crystal	system	functional	remark	substrate work function before coating [eV]
pristine (100) facet of Cu	ordered monolayer of the thiol C11H24S (R-SH → RS* + ½ H2, R = undecyl), molecular coverage 4.51 nm⁻², 2 per periodic cell	rev-vdW-DF2	not checked against measurements	4.81